First-principles data

crystal	system	method	remark	highest Γ-point phonon frequency [cm^-1]
α-Zr	+1% biaxial strain in the (10-10) plane	PBE	without LO-TO splitting	142
FeSi-type RuSi	-	PET-OMat-S (machine-learned potential)	without LO-TO splitting	430